Simulation summary

PBE0-D3(BJ)/SMD//B3LYP-D4 predicts that the aqueous reaction HF + H8O13Si8 (SMILES O[Si]12O[SiH]3O[SiH]4O[SiH]5O[SiH](O3)O[SiH](O[SiH](O5)O[SiH](O4)O1)O2) → H9FO13Si8 (SMILES O[SiH]1O[SiH]2O[SiH]3O[SiH](O1)O[SiH]1O[SiH](O3)O[SiH](O2)O[Si](O)(F)O1) (1 M undissociated species in pure water, implicit solvent only) (remark: checked against only a few measurements; the continuum hydrates HF too weakly) has a change in Gibbs energy on reaction at 25 °C of -9.8 kJ mol⁻¹.
RPBE//r²SCAN+rVV10 gives Br/Au(100) with 0.7 Br atoms nm⁻² adsorbed on the originally clean surface (1.34 nm^2 surface supercell) (remark: r2SCAN+rVV10 missed its lab check on level shifts) a work function Φ of 5.02 eV and a ΔWF vs. unmodified surface of 0.17 eV.
transition-state theory on r²SCAN+rVV10 (no better than guessing on published processes) gives the initial uptake of isopropoxodimethylaluminium after the inhibitor acetic acid (100 Pa; a layer with a one-molecule gap in each cell wherever it stays) on bare Cu(111) surface relative to amorphous Al2O3 with 7.2 OH nm⁻² (at 10 Pa precursor) (remark: this method missed its lab check on sticking probabilities; first steps on ideal surfaces, not a film's selectivity; one patch of a glass that a learned potential made; the slab has a lower form; this approach missed its lab check on selectivity; uptake on Al2O3 may be too low; uptake on Cu(111) may be too low) a log10 of the Cu(111)/Al2O3 uptake rate ratio at 250 °C of 7.2 and a log10 of the Cu(111)/Al2O3 uptake rate ratio at 350 °C of 6.3.
HSE06 predicts that interstitial H atom in the vicinity of the a-SiO2/a-InGaZnO4 interface (d = 0.9 Å from interface 1 into a-InGaZnO4, bonding: 1 O (q = +1), 2 Ga (q = -1)) (remark: one site in one model; one charge is only metastable; this method missed its lab check; includes rebonding) has a configuration-coordinate difference ΔQ between the +1 and -1 charge states of 20.0 amu^½ Å.
LAK on r²SCAN geometries gives an O atom (neighbours In at 2.07 Å (which has 3 O), In at 2.08 Å (6 O), In at 2.13 Å (6 O); 3.4 Å from the defect) at an O vacancy holding one H (charge 0; as H on metal; the missing O was bonded to 3 In and 1 Zn; nearest metals Zn at 1.9 Å, In at 2.2 Å, In at 2.8 Å, In at 3.4 Å and Zn at 3.8 Å) in amorphous phase of In-Ga-Zn-O with 1:1:2 cation stoichiometry (remark: not checked against measurements; a learned potential made the glass; this form is never the stable one in HSE06) an A_iso(¹⁷O) of -64.4 MHz, a ¹⁷O hyperfine principal value (smallest in magnitude) of -47.9 MHz, a ¹⁷O hyperfine principal value (intermediate in magnitude) of -48.0 MHz and a principal ¹⁷O HFCC (largest in magnitude) of -97.3 MHz.
r2SCAN gives an O atom (bonded to 1 In, 1 Ga and 1 Zn; 2.93 Å from the defect) at interstitial H (charge -1; as a hydroxyl; nearest metals In at 2.4 Å, Zn at 2.5 Å, Ga at 2.6 Å, Zn at 2.9 Å and In at 3.0 Å) in glassy InGaZnO4 (remark: not checked against measurements; a learned potential made the glass; the structure isn't a minimum in HSE06; it may ionize in a larger cell; metals trap two of the electrons, and in HSE06 such forms are almost never as stable as charge +1; without the cell's charged background, about 0.2 eV higher per unit of positive charge; with the core hole its sign may differ) an initial-state O 1s core-level binding energy shift relative to the O average in the defect-free film of -0.34 eV and an O 1s binding energy shift without final-state effects, relative to the same atom in the absence of the defect of 0.20 eV.
r²SCAN+rVV10 predicts that wurtzite AlN co-doped with Ca (8.33% of cation sites) and Si (8.33% of cation sites) ((0001) epitaxial film, -2% biaxial strain, alloy modeled by one Al40Ca4Si4N48 SQS) has a crystal density of 3.348 g/cm^3, an effective polar phonon frequency perpendicular to the c axis of 665 1/cm and an ω_eff,∥ of the polar phonons (∥ c) of 601 1/cm.
r2SCAN predicts that Co on Si's site in 3C-SiC (F-43m) (charge +1) has a Co displacement from the ideal lattice site of 0.00 Å.